Formula  Symmetry  System  Functional  Remark  Result  lab value
TeO2  Fdd2  -  TM  -  calculated band gap Eg 3.3 eV  TeO2 (α, P41212): optical gap = 3.75 eV
(100) tetragonal NiIr surface  I4_1/amd, #141  thickness t = 7.3 Å  TM  doubtful: it includes the strain energy of another functional's geometry  γ_surf 3.3 J m-2  -
(110) tetragonal BSi2P surface  I-42d, #122  thickness t = 12.3 Å  hybrid DFT (HSE06)  doubtful: the k-mesh, or the interpolation on it, may be too coarse  calculated band gap Eg 0.0 eV  -
tetragonal Cu4CsSe3  P4/mmm, #123  -  rev-vdW-DF2  -  density of states N(E) averaged over approximately EF ± 0.4 eV 0.480 states/eV per atom  -
HfZrCS  P63mc  neutral Zr interstitial, 32-atom cell  DFT (r2SCAN)  -  density of states N(E) averaged over approximately EF ± 0.4 eV 0.299 states/eV per atom  -
A15 AuTi3  -  -  DFT (r2SCAN)  -  unit-cell parameter a 5.085 Å  a = 5.094 Å (A15)
tetragonal Al2Ni9Mo  P4/mmm, #123  Zn replacing Ni (site 3 of 4), 1-in-36 replacement  DFT (r2SCAN)  -  energy of substitution 0.2 eV  -
hexagonal Cu2Nb  P6_3/mmc, #194  -  DFT (r2SCAN)  -  unit-cell parameter a 4.857 Å; c 7.958 Å  -
Sn4GeSi3  Amm2  Al substituting for Ge, 1 in 4  hybrid DFT (HSE06)  -  calculated largest energy gap near the Fermi level 0.432 eV; calculated electronic gap between occupied and empty levels 0.000 eV  -
tetragonal Ta4ZrC5  I4/mmm, #139  -  DFT (r2SCAN)  -  calculated band gap Eg 0.0 eV  -
rhombohedral Al5PSb4  R3m, #160  -  DFT (LDA)  doubtful: the gap is so narrow that the bands may be inverted  directional harmonic mean hole mass ⟨1/mh*⟩⁻¹ 0.189 m0  -
Bi2MgTe4  -  Pb replacing Bi in a sheet, 1-in-8 replacement  DFT (PBEsol)  doubtful: it includes the strain energy of another functional's geometry  energy of substitution 0.3 eV  -
trigonal Zn2HgSSe2  P3m1, #156  neutral S on the Se site (next to 3 Hg and 1 Zn), 24-atom supercell  DFT (PBEsol)  -  calculated electronic gap between occupied and empty levels 0.123 eV  -
orthorhombic AlAgCu4Co2  Pmm2, #25  -  BEEF-vdW  -  density of states N(E) averaged over approximately EF ± 0.4 eV 0.775 states/eV per atom; largest local spin magnetic moment μ_spin 1.471 μB  -
ZrAgAl  P-6m2  (11-20) surface, 6.7 Å film  DFT (PBEsol)  -  density of states N(E) averaged over approximately EF ± 0.2 eV 0.901 states/eV per atom  -
Al3Mn4  -  (001)-oriented film, thickness ≈ 10 Å, indexed as {100} in the underlying cubic cell, Cd substituted for the outermost Al  PBEsol+DMFT  -  largest screened d-shell local moment in the paramagnetic phase 0.957 μB; max. instantaneous d moment 2.263 μB; QP mass enhancement 1.978  -